Within DFT (LDA), CaCdSb (P-62m) is found to have a density ρ of 5.908 g/cc, a mean nearest-neighbor separation of 3.006 angstrom, a lattice constant a of 7.750 angstrom, a length of lattice vector c of 4.446 angstrom and an average nearest-neighbor distance at the 9-coordinate Sb site of 3.101 angstrom.
MnMoN (C2/c) was studied in DFT-PBE, where its density ρ equals 8.222 g/cc and its mean nearest-neighbor separation equals 1.988 angstrom.
CoRu3Si8 (Cmmm) was studied in DFT-PBE, where its density ρ equals 5.661 g/cc, its mean nearest-neighbor separation equals 2.378 angstrom, its lattice constant a equals 8.070 angstrom, its b lattice parameter equals 12.35 angstrom, its length of lattice vector c equals 3.456 angstrom and its average nearest-neighbor distance at the 8-coordinate Ru site equals 2.471 angstrom.
Within DFT-r2SCAN, C5GeSn6 (P31m) is found to have a density ρ of 6.574 g/cc, a mean nearest-neighbor separation of 2.227 angstrom, a lattice constant a of 6.385 angstrom, a length of lattice vector c of 6.046 angstrom and an average Sn-site bond length (first coordination sphere) of 2.215 angstrom.
Within DFT-r2SCAN, Ni4S5Sb3 (R3) is found to have a density ρ of 6.251 g/cc, a mean nearest-neighbor separation of 2.317 angstrom, a lattice constant a of 8.373 angstrom, a length of lattice vector c of 9.980 angstrom and an average nearest-neighbor distance at the 4-coordinate Sb site of 2.527 angstrom.
SSe5Zn6 (C2/m) was studied in DFT-PBE, where its density ρ equals 5.984 g/cc, its mean nearest-neighbor separation equals 2.613 angstrom, its lattice constant a equals 6.523 angstrom, its b lattice parameter equals 11.33 angstrom, its length of lattice vector c equals 6.523 angstrom and its conventional-cell β equals 109.4 deg.
copper(II) selenide (P6_3mc) was studied in DFT-PBE, where its density ρ equals 5.660 g/cc, its mean nearest-neighbor separation equals 2.383 angstrom, its lattice constant a equals 3.812 angstrom, its length of lattice vector c equals 6.646 angstrom and its min. NN distance for Cu equals 2.383 angstrom. Experiment gives CuSe (P63/mmc) a density of 5.99 g/cm³ (298 K).
AlGa3P4 (P-43m) ((001) biaxial strain, ε = +3%) was studied in DFT-PBEsol, where its density ρ equals 3.593 g/cc, its mean nearest-neighbor separation equals 2.382 angstrom, its shortest center-to-vertex distance in the P coordination polyhedron equals 2.380 angstrom, its distance from phosphorus to the furthest atom in its first coordination sphere equals 2.385 angstrom and its lattice strain perpendicular to the (001) planes equals -2.872 %.
Within DFT (LDA), Ga2BP3 (Cc) is found to have a density ρ of 4.111 g/cc, a mean nearest-neighbor separation of 2.084 angstrom, a lattice constant a of 6.212 angstrom, a b lattice parameter of 10.85 angstrom, a length of lattice vector c of 6.154 angstrom and a conventional-cell β of 108.6 deg.
InO7ScSi2 (C2/m) was studied in DFT-PBEsol, where its density ρ equals 4.200 g/cc, its mean nearest-neighbor separation equals 1.720 angstrom, its lattice constant a equals 10.24 angstrom, its b lattice parameter equals 8.578 angstrom, its length of lattice vector c equals 6.573 angstrom and its conventional-cell β equals 116.0 deg.
AgCo3 (Pm-3m) was studied in DFT-PBE, where its density ρ equals 9.371 g/cc, its mean nearest-neighbor separation equals 2.613 angstrom, its lattice constant a equals 3.695 angstrom and its average nearest-neighbor distance at the 12-coordinate Ag site equals 2.613 angstrom.
Within DFT-PBE, Al4AsP2Sb (Cm) is found to have a density ρ of 3.217 g/cc, a mean nearest-neighbor separation of 2.436 angstrom, a lattice constant a of 13.48 angstrom, a b lattice parameter of 4.056 angstrom, a length of lattice vector c of 7.028 angstrom and a conventional-cell β of 100.0 deg.
Within DFT-PBEsol, NiPt (Pm-3m) (at 1.5 gigapascals) is found to have a density ρ of 16.62 g/cc, a mean nearest-neighbor separation of 2.544 angstrom and a min. NN distance for Pt of 2.544 angstrom.
Within DFT-r2SCAN, GeO8SiZr2 (Imm2) is found to have a density ρ of 5.329 g/cc, a mean nearest-neighbor separation of 1.869 angstrom, a lattice constant a of 6.476 angstrom, a b lattice parameter of 6.544 angstrom and a length of lattice vector c of 12.09 angstrom.
S2SnZn (P4/mmm) was studied in DFT (LDA), where its density ρ equals 5.839 g/cc, its mean nearest-neighbor separation equals 2.841 angstrom, its lattice constant a equals 4.632 angstrom, its length of lattice vector c equals 3.290 angstrom and its average nearest-neighbor distance at the 14-coordinate S site equals 3.029 angstrom.
titanium disulfide (P6_3mc) was studied in PBE+D3(BJ), where its density ρ equals 3.359 g/cc, its mean nearest-neighbor separation equals 2.408 angstrom, its lattice constant a equals 3.358 angstrom, its length of lattice vector c equals 11.34 angstrom and its average nearest-neighbor distance at the 6-coordinate Ti site equals 2.409 angstrom. Experiment gives TiS2 (hexagonal, P-3m1) a density of 3.22 g/cm³.